{"formula": "BiSbTe3", "case": "sheet", "xc": "PBE+D3", "hole mass (harmonic mean over directions) [m_e]": 0.691}
{"formula": "Hf1 O6 Sn1 Sr2", "sg": "P4/mmm", "case": "at 5 GPa", "xc": "mBJ", "hole mass (harmonic mean over directions) [m_e]": 1.691}
{"formula": "ordered Hf0.2Zr0.8O2", "sg": "R-3m", "xc": "GGA-PBE", "hole mass (harmonic mean over directions) [m_e]": 0.720}
{"formula": "B2 CsBr", "xc": "PBEsol+D3", "remark": "doubtful", "hole mass (harmonic mean over directions) [m_e]": 1.017}
{"formula": "Al1 Ga2 In1 Se4", "sg": "P3m1", "case": "+2% biaxial strain in the (0001) plane, other dimensions held", "xc": "DFT-LDA", "hole mass (harmonic mean over directions) [m_e]": 0.148}
{"formula": "ordered Ge0.25Si0.75O2", "sg": "Cmmm", "case": "+2.4% biaxial strain in the (001) plane", "xc": "GLLB-SC", "hole mass (harmonic mean over directions) [m_e]": 1.970}
{"formula": "ordered Ge0.25Si0.75", "sg": "Cm", "xc": "DFT-LDA", "hole mass (harmonic mean over directions) [m_e]": 0.187}
{"formula": "Hg1 Pb1 Se2", "case": "sheet, -1.5% biaxial strain in its plane", "xc": "GGA-PBEsol", "hole mass (harmonic mean over directions) [m_e]": 0.116, "energy relative to the unstrained cell [meV/atom]": 3.665, "mean in-plane stress, positive in tension [N/m]": -0.980}
{"formula": "ordered GaSe0.5S0.5", "sg": "P-6m2", "case": "-3.6% biaxial strain in the (0001) plane, other dimensions held", "xc": "rev-vdW-DF2", "hole mass (harmonic mean over directions) [m_e]": 0.352, "energy relative to the unstrained cell [meV/atom]": 26.77, "mean in-plane stress, positive in tension [GPa]": -5.309}
{"formula": "BiSeI", "sg": "Pnma", "case": "-0.8% uniaxial strain along [010]", "xc": "DFT-LDA", "remark": "doubtful", "hole mass (harmonic mean over directions) [m_e]": 0.543}
{"formula": "MgGeO3", "sg": "C2/m", "case": "+1.5% biaxial strain in the (001) plane", "xc": "GGA-PBEsol", "remark": "doubtful", "hole mass (harmonic mean over directions) [m_e]": 1.297}
{"formula": "Ge2 N4 Si1", "sg": "Pm", "case": "+2.4% shear strain between [001] and [010]", "xc": "GGA-PBEsol", "remark": "doubtful", "hole mass (harmonic mean over directions) [m_e]": 5.697}
{"formula": "Cl6 Lu1 Sc1", "sg": "R3", "xc": "revPBE", "hole mass (harmonic mean over directions) [m_e]": 1.496}
{"formula": "SrPbTi2O6", "sg": "Pmm2", "case": "at 8 GPa", "xc": "GGA-PBE", "remark": "doubtful", "hole mass (harmonic mean over directions) [m_e]": 0.918}
{"formula": "Al1 Ga1 In4 S3 Se3", "sg": "Cm", "case": "+2% biaxial strain in the (001) plane", "xc": "r2SCAN+D3(BJ)", "hole mass (harmonic mean over directions) [m_e]": 0.400}
{"formula": "In1 O3 Y1", "sg": "R32", "xc": "DFT-LDA", "remark": "doubtful", "hole mass (harmonic mean over directions) [m_e]": 1.712}
{"formula": "Ge3 Si2 Sn1", "sg": "I-4m2", "xc": "GGA-PBE", "remark": "doubtful: the gap is so narrow that the bands may be inverted", "hole mass (harmonic mean over directions) [m_e]": 0.081}
{"formula": "Bi1 O6 Sr2 Ta1", "sg": "Pmm2", "xc": "r2SCAN+rVV10", "remark": "doubtful", "hole mass (harmonic mean over directions) [m_e]": 1.135}
{"formula": "Al1 Ga1 In1 N3", "sg": "Imm2", "xc": "GGA-PBE", "hole mass (harmonic mean over directions) [m_e]": 0.372}
{"formula": "rocksalt MgS", "sg": "Fm-3m", "case": "+2.25% biaxial strain in the (111) plane, other dimensions held", "xc": "GGA-PBE", "hole mass (harmonic mean over directions) [m_e]": 0.494}
{"formula": "La2 O6 Sr1 Ti1", "sg": "R32", "xc": "r²SCAN", "hole mass (harmonic mean over directions) [m_e]": 3.754}
{"formula": "Ba8Sb4OH2", "sg": "I4/mmm", "case": "+1.2% biaxial strain in the (001) plane", "xc": "GGA-PBEsol", "hole mass (harmonic mean over directions) [m_e]": 0.273, "energy relative to the unstrained cell [meV/atom]": 2.322, "mean in-plane stress, positive in tension [GPa]": 0.927}
{"formula": "rutile-type MnF2", "xc": "GGA-PBE", "remark": "doubtful", "hole mass (harmonic mean over directions) [m_e]": 3.243}
{"formula": "ordered In0.25Ga0.75P", "sg": "R3m", "case": "+2.4% biaxial strain in the (11-20) plane", "xc": "GGA-PBEsol", "hole mass (harmonic mean over directions) [m_e]": 0.198, "energy relative to the unstrained cell [meV/atom]": 12.24, "mean in-plane stress, positive in tension [GPa]": 3.817}